Simulation summary

## Be<sub>2</sub>CdZnTe<sub>2</sub>Se<sub>2</sub> (space group Cm, #8)
DFT (PBEsol) results
mean distance from Te to its 2 nearest neighbours: 2.428 Å
mean distance from Se to its 2 nearest neighbours: 2.324 Å